{"compound": "Si(100)-(2×1), with one NH2 and one H on each dimer, and every NH2 on the same side of the row", "system": "adsorbed product of the step N-H* + Hf(NEtMe)4 → N-Hf(NEtMe)3* + HNEtMe, coverage 0.85 per nm²", "method": "r²SCAN on r²SCAN+rVV10 geometries", "remark": "the product may have lower forms", "adsorbate-induced vacuum level shift relative to the adsorbate-free surface [eV]": 0.12}
{"compound": "low-cristobalite SiO2 (101) facet terminated by single silanols at 4.9/nm²", "system": "adsorbed product of the step O-AlMe(OiPr)* + H → O-Al(OiPr)* + CH4 (earlier: AlMe2(OiPr) monomer binds at O-H and loses Me as CH4), coverage 0.61 per nm²", "method": "r²SCAN on r²SCAN+rVV10 geometries", "remark": "the product may have lower forms", "adsorbate-induced vacuum level shift relative to the adsorbate-free surface [eV]": -0.18}
{"compound": "OH-terminated amorphous Al2O3 (7.2 OH nm⁻²)", "system": "intact adsorbed H2O, coverage 0.90 per nm²", "method": "r²SCAN on r²SCAN+rVV10 geometries", "remark": "one small patch, and a learned potential made the glass; the surface is metastable, as it has a lower form", "adsorbate-induced vacuum level shift relative to the adsorbate-free surface [eV]": -0.51}